Calculated properties

r²SCAN shifted to the HSE06 gap gives trigonal F8Ga2InLi (No. 147) a refractive index for 589 nm light polarised normal to the c axis of 1.59 and a refractive index n in the crystallographic c direction at λ = 589 nm of 1.58.
r²SCAN+rVV10 shifted to the HSE06 gap gives monoclinic CePr2Rb3S6 (No. 12) a refractive index n for 589 nm light polarised normal to (001) of 1.98, a refractive index nb at 589 nm of 2.09 and a refractive index along the a axis at 589 nm of 2.09.
r²SCAN shifted to the HSE06 gap predicts that Lu2Ti4O11 (C2/c) has a n(589 nm) at 38° from the a axis of 2.15, a refractive index nb at 589 nm of 2.26 and a refractive index n for 589 nm light polarised at 17° to the c axis of 2.28.
r²SCAN shifted to the HSE06 gap gives Gd2Ge2O7 (P1) a n(589 nm) at 34° from the b axis of 1.89, a refractive index n for 589 nm light polarised at 41° to the c axis of 1.90 and a n(589 nm) at 40° from the a axis of 1.92.
r²SCAN+rVV10 shifted to the HSE06 gap gives rhombohedral IRa2Sb (No. 166) a refractive index for 589 nm light polarised normal to the c axis of 2.92 and a refractive index n in the crystallographic c direction at λ = 589 nm of 2.77.
r²SCAN+U shifted to the HSE06 gap gives V2O3F (Cmcm) a refractive index along the a axis at 589 nm of 2.54, a refractive index nb at 589 nm of 2.40 and a refractive index n in the crystallographic c direction at λ = 589 nm of 2.47.
r²SCAN shifted to the HSE06 gap gives orthorhombic O4SeSiSm2 (No. 57) a refractive index along the a axis at 589 nm of 2.27, a refractive index nb at 589 nm of 2.25 and a refractive index n in the crystallographic c direction at λ = 589 nm of 2.24.
r²SCAN+rVV10 shifted to the HSE06 gap predicts that Rb2SeS2 (Cmc21) has a refractive index along the a axis at 589 nm of 2.55, a refractive index nb at 589 nm of 1.93 and a refractive index n in the crystallographic c direction at λ = 589 nm of 2.40.
r²SCAN+U shifted to the HSE06 gap predicts that monoclinic FeMoO4 (No. 5) has a n(589 nm) at 8° from the b axis of 2.39, a n(589 nm) at 12° from the a axis of 2.51 and a 589 nm index of refraction with vibration direction nearly normal to (001) of 3.03.
r²SCAN+rVV10 shifted to the HSE06 gap gives rhombohedral S3SnSr (No. 148) a refractive index for 589 nm light polarised normal to the c axis of 2.62 and a refractive index n in the crystallographic c direction at λ = 589 nm of 2.50.
r²SCAN shifted to the HSE06 gap predicts that rhombohedral O9Rh2Sr3 (No. 167) has a refractive index for 589 nm light polarised normal to the c axis of 3.85 and a refractive index n in the crystallographic c direction at λ = 589 nm of 4.08.
r²SCAN shifted to the HSE06 gap gives Nd4GaSbS9 (Aea2) a refractive index along the a axis at 589 nm of 2.91, a refractive index nb at 589 nm of 2.81 and a refractive index n in the crystallographic c direction at λ = 589 nm of 2.74.
r²SCAN+U+rVV10 shifted to the HSE06 gap gives In2CrSnCl6 (P-1) a refractive index n for 589 nm light polarised at 22° to the c axis of 2.13, a n(589 nm) at 13° from the b axis of 2.16 and a n(589 nm) at 47° from the a axis of 2.18.
r²SCAN shifted to the HSE06 gap gives monoclinic GdNaS4Si (No. 4) a refractive index n for 589 nm light polarised normal to (001) of 2.21, a refractive index nb at 589 nm of 2.25 and a refractive index along the a axis at 589 nm of 2.31.
r²SCAN shifted to the HSE06 gap predicts that MgSnP2O7 (P-1) has a refractive index n for 589 nm light polarised at 41° to the c axis of 1.79, a n(589 nm) at 26° from the a axis of 1.82 and a n(589 nm) at 13° from the b axis of 1.84.
r²SCAN+rVV10 shifted to the HSE06 gap predicts that MnS6Br2 (C2/m) has a 589 nm index of refraction with vibration direction nearly normal to (001) of 2.18, a n(589 nm) at 4° from the a axis of 2.48 and a refractive index nb at 589 nm of 2.55.
r²SCAN+U shifted to the HSE06 gap gives SmFe3(BO3)4 (R32) a refractive index for 589 nm light polarised normal to the c axis of 2.01 and a refractive index n in the crystallographic c direction at λ = 589 nm of 1.92.
r²SCAN+rVV10 shifted to the HSE06 gap gives Al2S3 (Cmc21) a refractive index along the a axis at 589 nm of 2.37, a refractive index nb at 589 nm of 2.31 and a refractive index n in the crystallographic c direction at λ = 589 nm of 2.43.
r²SCAN+rVV10 shifted to the HSE06 gap gives monoclinic HoNa3Pr2Se6 (No. 12) a refractive index n for 589 nm light polarised normal to (001) of 2.44, a refractive index nb at 589 nm of 2.62 and a refractive index along the a axis at 589 nm of 2.62.
r²SCAN+rVV10 shifted to the HSE06 gap gives Ge4Te9 (Pca21) a refractive index along the a axis at 589 nm of 4.37, a refractive index nb at 589 nm of 3.62 and a refractive index n in the crystallographic c direction at λ = 589 nm of 3.91.
r²SCAN shifted to the HSE06 gap predicts that Cu2B2Se3S (C2) has a n(589 nm) at 15° from the a axis of 2.96, a refractive index nb at 589 nm of 3.04 and a refractive index n for 589 nm light polarised at 43° to the c axis of 3.05.
r²SCAN shifted to the HSE06 gap predicts that rhombohedral Na3O8PtY3 (No. 166) has a refractive index for 589 nm light polarised normal to the c axis of 1.99 and a refractive index n in the crystallographic c direction at λ = 589 nm of 1.83.
r²SCAN shifted to the HSE06 gap predicts that tetragonal MgN2Zr (No. 141) has a refractive index for 589 nm light polarised normal to the c axis of 2.96 and a refractive index n in the crystallographic c direction at λ = 589 nm of 2.87.
r²SCAN+rVV10 shifted to the HSE06 gap predicts that triclinic C18H24CuN2O12 (No. 2) has a n(589 nm) at 48° from the b axis of 1.51, a refractive index n for 589 nm light polarised at 16° to the c axis of 1.76 and a n(589 nm) at 40° from the a axis of 2.02.
r²SCAN shifted to the HSE06 gap gives orthorhombic InNpO4 (No. 65) a refractive index along the a axis at 589 nm of 2.21, a refractive index nb at 589 nm of 1.96 and a refractive index n in the crystallographic c direction at λ = 589 nm of 2.50.
r²SCAN+U shifted to the HSE06 gap gives NaTlUBr6 (P-31c) a refractive index for 589 nm light polarised normal to the c axis of 1.87 and a refractive index n in the crystallographic c direction at λ = 589 nm of 1.88.
r²SCAN shifted to the HSE06 gap predicts that trigonal As2NbO8Tl (No. 164) has a refractive index for 589 nm light polarised normal to the c axis of 1.92 and a refractive index n in the crystallographic c direction at λ = 589 nm of 1.95.
r²SCAN+rVV10 shifted to the HSE06 gap predicts that CsLi2TlCl6 (Cm) has a 589 nm index of refraction with vibration direction approximately normal to (100) of 1.80, a refractive index nb at 589 nm of 1.81 and a refractive index n for 589 nm light polarised at 3° to the c axis of 1.81.
r²SCAN+rVV10 shifted to the HSE06 gap gives triclinic C16H13N3S (No. 2) a n(589 nm) at 38° from the b axis of 1.65, a refractive index n for 589 nm light polarised at 16° to the c axis of 2.08 and a n(589 nm) at 53° from the a axis of 2.27.
r²SCAN shifted to the HSE06 gap gives olivine-type CaGaO4Y (No. 62) a refractive index along the a axis at 589 nm of 1.82, a refractive index nb at 589 nm of 1.83 and a refractive index n in the crystallographic c direction at λ = 589 nm of 1.83.
r²SCAN+rVV10 shifted to the HSE06 gap predicts that monoclinic C12H11BrO2 (No. 4) has a refractive index n for 589 nm light polarised at 38° to the c axis of 1.72, a refractive index nb at 589 nm of 1.76 and a n(589 nm) at 39° from the a axis of 1.90.
r²SCAN+rVV10 shifted to the HSE06 gap gives Tl3Tm3NpS8 (R-3m) a refractive index for 589 nm light polarised normal to the c axis of 2.62 and a refractive index n in the crystallographic c direction at λ = 589 nm of 2.61.